| formula | space group | theory | calculated band gap [eV] |
|---|---|---|---|
| BaHg2P2 | I41/amd | HSE | 1.2 |